Computed values

1. wurtzite AlN [P63mc], Mg on Al's site next to Si on Al's site, charge +1, spin 1/2, about C1 symmetry, nucleus: N with 4 Al at 1.89 to 1.90 Å, 2.91 Å from the atom with the most spin: r2SCAN on HSE06 geometries ¹⁴N quadrupole coupling constant e²qQ/h 0.41 MHz, spin density integrated over the atom's Voronoi cell 0.063 electrons
2. zincblende boron nitride, complex of B-site Si and the N vacancy, charge -1, spin 1/2, about C1 symmetry, nucleus: N with 4 B at 1.55 to 1.58 Å, 1.55 Å from the atom with the most spin: r2SCAN on HSE06 geometries (remark: the sign means little, as η is near 1) ¹⁴N quadrupole coupling constant e²qQ/h -0.29 MHz
3. wurtzite gallium(III) nitride [P6_3mc, hexagonal], Ga-site Hg, charge +1, spin 1, about Cs symmetry, nucleus: N with 3 Ga at 1.95 to 1.96 Å and 1 Hg at 2.29 Å, with the most spin, mean of 2 alike: r2SCAN on HSE06 geometries ¹⁴N quadrupole coupling constant e²qQ/h 2.98 MHz, spin density integrated over the atom's Voronoi cell 0.440 electrons
4. β-silicon nitride [P6_3/m, hexagonal], complex of Si-site Al and Si-site Mg, charge 0, spin 1/2, about C1 symmetry, nucleus: N with 3 Si at 1.72 to 1.74 Å, 2.75 Å from the atom with the most spin, mean of 2 alike: r2SCAN on HSE06 geometries ¹⁴N quadrupole coupling constant e²qQ/h -2.10 MHz, spin density integrated over the atom's Voronoi cell 0.027 electrons